ωB97X-D3(BJ) run on pre-reactive complex for gas-phase ligand exchange between MoO2Br2 and AlH3 to form MoH(O)2Br and AlH2Br, 2S+1 = 1 finished: separation of the aluminum and bromine atoms between which the reaction forms a bond = 3.93 Å, MBO(Al–Br) for the bond formed during the reaction = 0.00
ωB97X-D3(BJ) run on the transition state of the gas-phase ligand exchange MoO2Br2 + AlH3 → MoH(O)2Br + AlH2Br, singlet path finished: incipient Al–Br bond distance = 3.27 Å, MBO(Al···Br) for the bond being formed = 0.10
ωB97X-D3(BJ) run on the reactant complex of the gas-phase ligand exchange MoO2Br2 + AlCl3 → MoO2BrCl + AlBrCl2, singlet finished: separation of the aluminum and bromine atoms between which the reaction forms a bond = 4.28 Å, MBO(Al–Br) for the bond formed during the reaction = 0.00
ωB97X-D3(BJ) run on gaseous AlBr3(NCMe), name: (acetonitrile)tribromoaluminium finished: Al–Br distance (center to ligand) = 2.261 Å, Al–N separation = 1.976 Å, Br–Al–Br angle = 116 °, θ_min(Br–Al–N) = 101 °, largest Br–Al–N bond angle = 102 °
ωB97X-D3(BJ) run on gas-phase ligand-exchange TS for TiBr4 + Al(CH3)3 → Ti(CH3)Br3 + Al(CH3)2Br, singlet pathway, elementary step 1 of 2 finished: separation of the aluminum and bromine atoms between which the reaction forms a bond = 2.65 Å, MBO(Al–Br) for the bond formed during the reaction = 0.28
ωB97X-D3(BJ) run on intermediate formed when SiBr4 undergoes gas-phase ligand exchange with AlH3 to yield SiHBr3 and AlH2Br, singlet, both breaking and forming bonds present finished: separation of the aluminum and bromine atoms between which the reaction forms a bond = 2.45 Å, MBO(Al–Br) for the bond formed during the reaction = 0.60
ωB97X-D3(BJ) run on pre-reactive complex for gas-phase ligand exchange between NbBr5 and Al(C2H5)3 to form Nb(C2H5)Br4 and Al(C2H5)2Br, 2S+1 = 1 finished: separation of the aluminum and bromine atoms between which the reaction forms a bond = 2.66 Å, MBO(Al–Br) for the bond formed during the reaction = 0.35
ωB97X-D3(BJ) run on the product complex of the gas-phase ligand exchange TiBr4 + Al(C2H5)3 → Ti(C2H5)Br3 + Al(C2H5)2Br, singlet finished: separation of the aluminum and bromine atoms between which the reaction forms a bond = 2.43 Å, MBO(Al–Br) for the bond formed during the reaction = 0.61
ωB97X-D3(BJ) run on intermediate formed when ScBr3 undergoes gas-phase ligand exchange with Al(CH3)2Cl to yield ScBr2Cl and Al(CH3)2Br, singlet, both breaking and forming bonds present finished: separation of the aluminum and bromine atoms between which the reaction forms a bond = 2.49 Å, MBO(Al–Br) for the bond formed during the reaction = 0.53
ωB97X-D3(BJ) run on gas-phase ligand-exchange TS for BBr3 + Al(CH3)3 → BBr2CH3 + Al(CH3)2Br, reaction path with 2S+1 = 1 finished: incipient Al–Br bond distance = 2.63 Å, MBO(Al···Br) for the bond being formed = 0.33
ωB97X-D3(BJ) run on pre-reactive complex for gas-phase ligand exchange between NbBr5 and AlI3 to form NbBr4I and AlBrI2, 2S+1 = 1 finished: separation of the aluminum and bromine atoms between which the reaction forms a bond = 2.50 Å, MBO(Al–Br) for the bond formed during the reaction = 0.58
ωB97X-D3(BJ) run on the reactant complex of the gas-phase ligand exchange TaBr5 + AlH(CH3)2 → TaHBr4 + Al(CH3)2Br, singlet finished: separation of the aluminum and bromine atoms between which the reaction forms a bond = 2.39 Å, MBO(Al–Br) for the bond formed during the reaction = 0.62